Calculated properties

compound & space group & case & theory & remark & result \\
\hline
breaking of the silicon–germanium bond of SiH$_2$(OH)-GeH$_3$, a cluster mimicking SiGe, by the F⁻ anion with the NH$_4$⁺ cation in water & - & 3 further explicit waters, etchant at 1 mol/L, its parts already together, associative path & ωB97M-V/SMD//B3LYP-D4 & this method missed its lab check & relative electronic energy of the pre-reactive complex (separated reactants set to zero) -45.4 kJ/mol; electronic energy change from the separated reactants to the first transition state (forming the Si-F bond) -21.2 kJ/mol; ΔE$_{el}$ (separated reactants → INT1 adduct) -33.8 kJ/mol; ΔE(TS2, Si–Ge cleavage) relative to separated reactants -20.5 kJ/mol; E$_{elec}$ rel. to isolated reactants (2nd intermediate, bond broken, new group on centre) -34.7 kJ/mol; TS3 electronic energy (H transfer, vs. free reactants) -17.8 kJ/mol \\
HfS$_2$:As (space group P-3m1) with As substituting 1.04% of S, [As_S] = 3.1×10²⁰ cm⁻³ & - & bulk layered crystal, periodic array of neutral dopants, at the undoped r2SCAN+rVV10 lattice, no spin-orbit coupling & LAK on r2SCAN+rVV10 geometries & not checked against measurements; the valence band edge is ill-defined & computed mean energy of the second-lowest minority-spin As p level in the gap (above the valence band edge) 0.93 eV; computed bottom of the second-lowest minority-spin As p level in the gap (above the valence band edge) 0.91 eV; computed top of the second-lowest minority-spin As p level in the gap (above the valence band edge) 0.95 eV; filling of the second-lowest minority-spin As p level in the gap 0.0 %; share on As of the second-lowest minority-spin As p level in the gap 34 % \\
monoclinic O$_2$Zr & - & manganese replacing zirconium, charge 0, spin 3/2, about C1 symmetry & PBEsol on HSE06 geometries & - & sum of Mn atomic spin populations 2.79 electrons; sum of O atomic spin populations 0.16 electrons; sum of Zr atomic spin populations 0.04 electrons \\
monoclinic HfO$_2$ & - & pair made of titanium replacing hafnium and a native oxygen interstitial, charge -1, spin 1/2, about C1 symmetry, nucleus: Hf with 8 O at 2.06 to 2.31 Å, 2.18 Å from the atom with the most spin & r2SCAN on HSE06 geometries & this charge is never the stable one & site spin magnetisation (Voronoi-cell integration) -0.011 electrons \\
wurtzite GaN & - & pair made of manganese replacing gallium and a fluorine interstitial defect, charge +1, spin 1, about Cs symmetry, nucleus: Mn with 1 F at 1.85 Å and 4 N at 1.87 to 1.91 Å, part of the defect and with the most spin & PBEsol on HSE06 geometries & may be spin-contaminated & site spin magnetisation (Voronoi-cell integration) 2.008 electrons \\
α-Al$_2$O$_3$ & - & pair made of gallium replacing aluminum and an aluminum vacancy defect, charge -1, spin 1, about C1 symmetry, nucleus: Al with 6 O at 1.83 to 1.96 Å, 8.25 Å from the atom with the most spin & DD-PBE0 on HSE06 geometries & the isotropic part lacks core polarization & ²⁷Al isotropic hyperfine coupling constant -12.6 MHz; ²⁷Al dipolar hyperfine coupling b (A$_∥$ = a$_{iso}$ + 2b) 0.67 MHz \\
zinc-blende GeSi & - & silver replacing germanium, ordered model, charge -1, no free-carrier scattering & r2SCAN + T-matrix and Boltzmann transport & this method missed its lab check on dopants that give free carriers; rough, as it's largely extrapolated to long waves; rough, as its electronic state depends on the k-points; the real, disordered material conducts heat much less well; sensitive to a small gap between the defect's levels & 300 K lattice thermal conductivity at a defect density of 1E21 cm-3 9.54 W m-1 K-1 \\
non-crystalline TiO$_2$ & - & reaction Ti-O + H2S → Ti-SH + H-O of one molecule with one Ti-O bond, at one 2.17 Å bond picked as typical, with the attacked Ti bonded to 6 O, and the leaving O to 3 Ti at angles of 102° and 112° to the bond, in the product & r2SCAN+rVV10 & a learned potential made the glass; other bonds change too; the attacked bond doesn't fully break & QTAIM charge of the attacked Ti center 2.29 e; net atomic charge of the leaving O from Bader analysis -1.32 e; Bader effective charge of the S atom originating from the molecule -0.49 e; Bader effective charge of the H atom that undergoes transfer 0.64 e \\
4H-CSi & - & platinum interstitial defect, 4H polytype, charge +1, spin 1/2, about C1 symmetry, nucleus: Si with 3 C at 1.79 to 2.03 Å and 1 Pt at 2.14 Å, 2.95 Å from the atom with the most spin & r2SCAN on HSE06 geometries & - & site spin magnetisation (Voronoi-cell integration) 0.012 electrons \\
HfN & Fm-3m & interstitial C, most stable site, C taken from CH4 with release of H2 & PBEsol on rescaled r2SCAN geometries & not checked against measurements & solution energy without ZPE correction 5.65 eV; ΔE$_{sol}$ (with r2SCAN ZPE correction) 5.12 eV \\
amorphous In-Ga oxide (In:Ga = 2:1) & - & Ga atom (with a share of the trapped electrons; neighbours O at 1.90, 1.91, 2.07 and 2.12 Å; nearest metal Ga at 2.60 Å; 1.85 Å from the defect) at an O vacancy holding one H (charge -1; as H on metal; the missing O was bonded to 1 In and 2 Ga; nearest metals Ga at 1.8 Å, Ga at 2.0 Å, In at 2.4 Å, Ga at 2.8 Å and In at 3.1 Å) & HSE06 on r2SCAN geometries & such values missed their lab check; a learned potential made the glass; it may ionize in a larger cell; metals trap two of the electrons, and in HSE06 such forms are almost never as stable as charge +1 & ⁷¹Ga C_Q -22.1 MHz; quadrupolar asymmetry parameter η$_Q$ 0.38 \\
MgZnO$_2$ (Pmc21) with 6.25% of the Zn sites occupied by Si (1.3×10²¹ cm⁻³) & - & ordered alloy, periodic array of neutral dopants, at the undoped r2SCAN lattice, no spin-orbit coupling & TASK on r2SCAN geometries & not checked against measurements & Fermi level relative to the conduction band minimum 1.473 eV \\
the reaction Al(C2H5)2F* → Al(C2H5)2* + F* on Al-terminated Ni2Al3(10-11) & - & - & r2SCAN+rVV10//rev-vdW-DF2 & the same calculation in rev-vdW-DF2 missed its lab check & energy barrier for the surface reaction from the adsorbed initial state 0.55 eV; transition-state energy referenced to the vapor-phase reactant -1.50 eV \\
wurtzite-type AlN(0001) layer contacted on both sides by grounded CoAl(110) electrodes & - & 8 cation planes thick, CsCl-type CoAl strained to fit the film, abrupt single-domain model, polarized from bottom to top, with one N vacancy in the outermost layer at the top interface, one per 42 Å², neutral cell & PBEsol with a finer k-mesh on r2SCAN+rVV10 geometries & not checked against measurements; an energy is sensitive to spin; includes a slide or shear of the stack & ΔE$_{vac}$ (ref. N$_2$, 0 K, uncorrected) 3.09 eV \\
indium zinc oxide (amorphous, 1 In per 3 Zn) & - & O atom (bonded to 1 In and 3 Zn; 3.84 Å from the defect) at an O vacancy with one H 3.4 Å away (charge -1; as H on metal; the missing O was bonded to 4 Zn; the metals nearest to the vacant site are In at 1.8 Å, Zn at 1.9 Å, Zn at 1.9 Å, Zn at 2.7 Å and Zn at 3.1 Å) & r2SCAN & not checked against measurements; a learned potential made the glass; it may ionize in a larger cell; metals trap two of the electrons, and in HSE06 such forms are almost never as stable as charge +1; without the cell's charged background, about 0.2 eV higher per unit of positive charge; with the core hole its sign may differ & initial-state O 1s core-level shift (CLS) from the mean O binding energy in the defect-free film 0.18 eV; O 1s binding energy shift without final-state effects, relative to the same atom in the absence of the defect -0.37 eV \\
hydroxylated wurtzite ZnO(0001), with 5.6 bridging OH per nm² & - & ordered monolayer of the aminosilane C14H16F17NSi (O-H* + R-SiMe2(NMe2) → O-SiMe2R* + HNMe2, R = 1H,1H,2H,2H-perfluorodecyl), 2.77 molecules per nm², 1 per cell & rev-vdW-DF2 & this kind of calculation missed its lab check; the polar slab has an unscreened field; such changes were mostly too negative & work function shift ΔΦ on coating (vacuum-level step, excluding band bending) 1.84 eV \\